Calculated properties

Ir2GeSi2 (I4/mmm), +2.25% biaxial strain in the (001) plane by PET-OMat-S (machine-learned potential) -> energy relative to the unstrained cell 11.93 meV/atom, mean in-plane stress, positive in tension 4.839 GPa
Ga5AlN5P (Cm), -0.5% uniaxial strain along [010] by DFT (PBE) -> energy relative to the unstrained cell 0.243 meV/atom, uniaxial stress, positive in tension -1.224 GPa
GeSi2 (C2/m, monoclinic), (001) plane strained biaxially by +3% by PET-MAD-S 1.6 (machine-learned potential) -> energy relative to the unstrained cell 17.43 meV/atom, mean in-plane stress, positive in tension 4.350 GPa
Ru4Ge3Si (R3, rhombohedral), (0001) plane strained biaxially by -1% by DFT (PBEsol) -> energy relative to the unstrained cell 4.020 meV/atom, mean in-plane stress, positive in tension -4.329 GPa
InGa5As6 (Pmm2, orthorhombic), [001], [100] shear strain component = +2.25% by DFT (PBEsol) -> energy relative to the unstrained cell 1.864 meV/atom, shear stress 1.122 GPa
anatase-type ZrO2 (I41/amd), -3% biaxial strain in the (110) plane, other dimensions held by DFT (PBEsol) -> energy relative to the unstrained cell 33.21 meV/atom, mean in-plane stress, positive in tension -12.73 GPa
CsTlF3 (Fm-3m, cubic), (110) plane strained biaxially by -0.8% by DFT (PBEsol) -> energy relative to the unstrained cell 0.352 meV/atom, mean in-plane stress, positive in tension -0.411 GPa
PdPt2Ni (Pmmm, orthorhombic), uniaxial strain ε = -3.6% along [010] by EAM (force field) -> energy relative to the unstrained cell 4.952 meV/atom, uniaxial stress, positive in tension -2.848 GPa
body-centered cubic Mo, (001) plane strained biaxially by +0.75% by EAM (force field) -> energy relative to the unstrained cell 2.730 meV/atom, mean in-plane stress, positive in tension 3.703 GPa
marcasite-type RuAs2 (Pnnm), -0.75% uniaxial strain along [010] by DFT (PBE) -> energy relative to the unstrained cell 1.007 meV/atom, uniaxial stress, positive in tension -2.504 GPa
TiTaMo6 (P4/mmm, tetragonal), uniaxial strain ε = +3% along [100] by SevenNet-l3i5 (machine-learned potential) -> energy relative to the unstrained cell 5.519 meV/atom, uniaxial stress, positive in tension 3.658 GPa
Ca4ZnO5 (I4/mmm), +0.8% uniaxial strain along [001] by rigid-ion Morse (force field) -> energy relative to the unstrained cell 0.617 meV/atom, uniaxial stress, positive in tension 1.906 GPa
alpha-CsPbBr3, uniaxial strain ε = -2.4% along [111] by DFT (PBEsol) -> energy relative to the unstrained cell 0.882 meV/atom, uniaxial stress, positive in tension -0.275 GPa
Y2Ru2GeSi (Pmn21), +0.5% uniaxial strain along [100] by PET-OMat-S (machine-learned potential) -> energy relative to the unstrained cell 0.161 meV/atom, uniaxial stress, positive in tension 0.557 GPa
AgCu5Sn2 (Pm, monoclinic), (100) plane strained biaxially by +2% by MACE-MPA-0 (machine-learned potential) -> energy relative to the unstrained cell 4.712 meV/atom, mean in-plane stress, positive in tension 2.430 GPa
rock-salt SnSe (Fm-3m), +1.5% biaxial strain in the (001) plane by rev-vdW-DF2 -> energy relative to the unstrained cell 5.051 meV/atom, mean in-plane stress, positive in tension 1.936 GPa